Within DFT-PBEsol, the (010) surface plane of SiSn [Cm] (d_slab = 6.3 Å, hydrogen termination) is found to have a film thickness t between the outermost non-hydrogen atom centers of 4.345 Å and a smallest separation between two non-hydrogen atoms of 2.341 Å. The (110) surface of SnGe [F-43m] (11.0 Å film, hydrogen-capped) was studied in DFT-PBE, where its film thickness t between the outermost non-hydrogen atom centers equals 8.674 Å and its smallest separation between two non-hydrogen atoms equals 2.657 Å. The (11-20) surface of Ge2Sn [P-3m1] (4.2 Å film, hydrogen-capped) was studied in DFT-PBEsol, where its film thickness t between the outermost non-hydrogen atom centers equals 2.200 Å and its smallest separation between two non-hydrogen atoms equals 2.435 Å. Within DFT-r2SCAN, the (111) surface plane of C [Fd-3m] (d_slab = 12.4 Å, hydrogen termination) is found to have a film thickness t between the outermost non-hydrogen atom centers of 10.75 Å and a smallest separation between two non-hydrogen atoms of 1.533 Å. Within DFT-r2SCAN, the (001) surface plane of Si (d_slab = 4.1 Å, hydrogen termination) is found to have a film thickness t between the outermost non-hydrogen atom centers of 2.668 Å and a smallest separation between two non-hydrogen atoms of 2.340 Å. Within DFT-PBE, the (0001) surface of 4H-Ge [P63/mmc] (20.0 Å film, hydrogen-capped) is found to have a film thickness t between the outermost non-hydrogen atom centers of 17.37 Å and a smallest separation between two non-hydrogen atoms of 2.480 Å. The (11-20) surface plane of SiGe [P3m1] (d_slab = 6.0 Å, hydrogen termination) was studied in DFT-PBE, where its film thickness t between the outermost non-hydrogen atom centers equals 4.009 Å and its smallest separation between two non-hydrogen atoms equals 2.359 Å. Within DFT-PBEsol, the (110) surface plane of zinc blende SnC (d_slab = 8.9 Å, hydrogen termination) is found to have a film thickness t between the outermost non-hydrogen atom centers of 7.098 Å and a smallest separation between two non-hydrogen atoms of 2.155 Å.